Calculated properties

tetragonal neodymium cobalt silicide (NdCoSi) (P4/nmm, #129); PBEsol (remark: 4f moments left out; the magnetic order is undecided); net moment 0.09 μB/atom
monoclinic scandium zirconium tungsten nitride (Sc₃Zr₇W₂N₁₂) (C2/m, #12), compare: mixture; BEEF-vdW; formation energy in BEEF-vdW -1.450 eV per atom; spread of the formation energy over BEEF-vdW's ensemble 0.232 eV per atom; spread of the energy above the mixture of its competing phases 33 meV per atom; share of the ensemble in which it lies below the mixture of its competing phases 3 %
NaCa2NTe (Imma); HSE06+D3; volume 21.2 Å³/atom
SrCuSi (P63/mmc); r2SCAN+rVV10; density 4.44 g/cm³; cohesive energy 4.01 eV/atom; states at Fermi level 0.622 per eV per atom
monoclinic tin tantalum oxide (SnTaO₄) (C2/c, #15); r²SCAN; bulk modulus 135 GPa
rhombohedral TmTa₂Pt₁₅Sn₂ intermetallic (R3̄m, #166); r²SCAN; energy of formation -0.68 eV/atom
tetragonal cadmium gold oxide (CdAu₂O₄) (I4₁/a, #88); r2SCAN+rVV10; volume 12.5 Å³/atom
orthorhombic strontium zinc telluride (SrZnTe₂) (Pnma, #62); r2SCAN+rVV10; energy of formation -1.18 eV/atom
cubic rubidium molybdenum oxide (RbMoO₃) (Pm3̄m, #221), compare: mixture; PBEsol; volume in PBEsol 12.31 Å³ per atom; formation energy in PBEsol -2.042 eV per atom
rhombohedral Ti₂V₂Mn₃Co intermetallic (R3̄m, #166); r²SCAN; energy of formation -0.21 eV/atom
orthorhombic zinc aluminum telluride (ZnAl₂Te₄) (Pmn2₁, #31), carriers: holes; HSE06 with spin-orbit coupling where it matters, averaged at 300 K, over all directions; mean hole mass in HSE06 0.53 mₑ
hexagonal titanium platinum boride (Ti₅PtB₈) (P6̄m2, #187); r²SCAN; bulk modulus 242 GPa
triclinic lithium tantalum molybdenum selenide (Li₅TaMo₅Se₈) (P1, #1); r2SCANh; net moment 0.00 μB/atom
monoclinic platinum silver gallium boride (Pt₁₀Ag₇GaB₂) (Cm, #8); r²SCAN; density 15.27 g/cm³; energy above competing phases 97 meV/atom; cohesive energy 4.74 eV/atom; states at Fermi level 0.37 per eV per atom
trigonal potassium manganese antimonide (KMn₃Sb₄) (P3̄m1, #164), (011̄2) facet; r²SCAN; work function 3.85 eV
Cu4Be (P21/m), (11-2) surface; PET-MAD, on structures that it relaxed and DFT didn't (remark: on (11−2), next to Be and Cu); energy of H2O's fragments side by side by a learned potential, which relaxed the structures -1.67 eV